Q: What does r2SCAN give for a Ga atom (bonded to 5 O; to 4 O without the defect; 3.22 Å from the defect) at an O vacancy holding one H (charge +1; as H on metal; the missing O was bonded to 2 Ga and 2 Zn; nearest metals Zn at 1.7 Å, Ga at 1.7 Å, Ga at 2.3 Å, Zn at 2.6 Å and Zn at 3.6 Å) in InGaZnO<sub>4</sub> with an amorphous structure (remark: not checked against measurements; a learned potential made the glass; without the cell's charged background, about 0.2 eV higher per unit of positive charge; with the core hole its sign may differ)?
A: The ΔE<sub>B</sub>(Ga 1s, initial state) with respect to the pristine-film Ga average is -0.07 eV and the ΔE<sub>B</sub>(Ga 1s, initial state) with respect to the same site in the defect-free cell is -0.13 eV.